Simulation summary

rev-vdW-DF2 predicts that SiClN(CH3)2* dissociation to SiN(CH3)2* + Cl* on the CoSi2(110) surface exposing both Co and Si has a Si-Cl distance in the transition state (breaking bond) of 2.79 Å, a magnitude of the transition state's imaginary frequency (rigid slab) of 37 cm-1, a net Bader charge on the adsorbate in the transition state of -0.25 e and a zero-point correction to the forward barrier of -0.03 eV. rev-vdW-DF2 predicts that the reaction Si2Cl6* → SiCl2SiCl3* + Cl* on Si-terminated IrSi(011) (axes b < a < c) precovered with 5.1 F per nm² (1.57 nm² cell) (remark: the saddle has no imaginary mode on a rigid slab) has a Si-Cl distance in the transition state (breaking bond) of 2.43 Å, a net Bader charge on the adsorbate in the transition state of 0.04 e and a zero-point correction to the forward barrier of -0.03 eV. rev-vdW-DF2 gives the reaction SiHCl3* → SiHCl2* + Cl* on Ru/Si-terminated CsCl-type RuSi(110) precovered with 7.2 Cl per nm² (0.97 nm² cell) (remark: the surface itself rearranges; the layer rearranges into a higher form than its reference, and a lower one may exist; DFT didn't follow the whole path) a Si-Cl distance in the transition state (breaking bond) of 2.38 Å, a magnitude of the transition state's imaginary frequency (rigid slab) of 146 cm-1, a net Bader charge on the adsorbate in the transition state of -0.12 e and a zero-point correction to the forward barrier of -0.03 eV. rev-vdW-DF2 predicts that SiH2Cl2* → SiH2Cl* + Cl* on I-precovered, Si-terminated Mo3Si(110) (5.9 I/nm²) (surface cell area 1.35 nm²) (remark: the saddle has no imaginary mode on a rigid slab; the layer rearranges into a higher form than its reference, and a lower one may exist; DFT didn't follow the whole path) has a Si-Cl distance in the transition state (breaking bond) of 3.05 Å, a net Bader charge on the adsorbate in the transition state of -0.62 e and a zero-point correction to the forward barrier of -0.03 eV. rev-vdW-DF2 gives SiHCl3* → SiHCl2* + Cl* on F-precovered, Si-terminated NbSi2(10-12) (16.3 F/nm²) (surface cell area 1.53 nm²) (remark: the layer has a lower arrangement that the search missed; the barrier may be too high, as the path starts above the reactants' lowest state; the surface itself rearranges; the layer rearranges into a higher form than its reference, and a lower one may exist; may include a further rebuilding of the surface) a Si-Cl distance in the transition state (breaking bond) of 2.54 Å, a magnitude of the transition state's imaginary frequency (rigid slab) of 166 cm-1, a net Bader charge on the adsorbate in the transition state of -0.18 e and a zero-point correction to the forward barrier of -0.03 eV. rev-vdW-DF2 predicts that SiH3Cl* → SiH3* + Cl* on Br-precovered, Si-terminated TaSi2(10-12) (7.9 Br/nm²) (surface cell area 1.53 nm²) (remark: the layer has a lower arrangement that the search missed; the surface itself rearranges; the layer rearranges into a higher form than its reference, and a lower one may exist; may include a further rebuilding of the surface) has a Si-Cl distance in the transition state (breaking bond) of 2.65 Å, a magnitude of the transition state's imaginary frequency (rigid slab) of 74 cm-1, a net Bader charge on the adsorbate in the transition state of -0.89 e and a zero-point correction to the forward barrier of -0.04 eV.